the bcc V(110) / bcc W(110) junction, listed from the bottom up, matched at 9:8 surface cells, strained by up to 0.1%, each crystal's close-packed rows turned from the last one's by 19°
functional: DFT (r2SCAN)
remark: an idealized interface
V–W interlayer distance (V below, W above): 2.12 angstrom
shortest distance from V atoms in the lower slab to W atoms in the upper slab: 2.57 angstrom